First-principles data

Formula; Space group; Case; Theory; Remark; Result
MoC; P6̄m2; vacancy-mediated migration of vanadium, Mo sublattice, paired with V_Mo, rich limits at the elemental references or the onset of spontaneous vacancy formation, other compounds not considered; DFT-r2SCAN; "this method missed its lab check; diffusion in real samples may be far faster"; "Q with thermal equilibrium vacancies (Mo-rich limit) 8.72 eV; Q with thermal equilibrium vacancies (C-rich limit) 8.29 eV"
Ni₂Al₃; P3̄m1; vacancy-mediated migration of copper, Ni sublattice, paired with V_Ni, rich limits at the elemental references or the onset of spontaneous vacancy formation, other compounds not considered; optB86b-vdW on r2SCAN geometries; "the same calculation in r2SCAN missed its lab check; diffusion in real samples may be far faster"; "Q with thermal equilibrium vacancies (Ni-rich limit) 4.57 eV; Q with thermal equilibrium vacancies (Al-rich limit) 3.02 eV"
RhAl; Pm3̄m; vacancy-mediated migration of platinum, Al sublattice, paired with V_Al, rich limits at the elemental references or the onset of spontaneous vacancy formation, other compounds not considered; optB86b-vdW on r2SCAN geometries; "the same calculation in r2SCAN missed its lab check; an upper bound; diffusion in real samples may be far faster"; "Q with thermal equilibrium vacancies (Rh-rich limit) 2.48 eV; Q with thermal equilibrium vacancies (Al-rich limit) 4.21 eV"
Ru₂Al₃; I4/mmm; vacancy-mediated migration of indium, Ru sublattice, paired with V_Ru, rich limits at the elemental references or the onset of spontaneous vacancy formation, other compounds not considered; RPBE on r2SCAN geometries; "the same calculation in r2SCAN missed its lab check; an upper bound; diffusion in real samples may be far faster"; "Q with thermal equilibrium vacancies (Ru-rich limit) 5.08 eV; Q with thermal equilibrium vacancies (Al-rich limit) 3.40 eV"